Formula & Symmetry & Theory & Result \\
\hline
MgMnAl$_{2}$ & P4/nmm, #129 & r2SCAN & density 3.43 g/cm³; energy above competing phases 69 meV/atom; cohesive energy 3.16 eV/atom; states at Fermi level 0.37 per eV per atom \\
ordered Mg$_{0.75}$Cd$_{0.25}$S & P-43m, #215 & r2SCAN & density 2.79 g/cm³; energy above competing phases 24 meV/atom; cohesive energy 3.69 eV/atom \\
Nb$_{4}$O$_{5}$ & P4$_{2}$/nmc, #137 & r2SCAN & density 7.02 g/cm³; energy above competing phases 14 meV/atom; cohesive energy 6.85 eV/atom \\
Al$_{19}$VTe$_{10}$S$_{20}$ & P1, #1 & r²SCAN+rVV10 & density 3.26 g/cm³; energy above competing phases 26 meV/atom; cohesive energy 4.25 eV/atom \\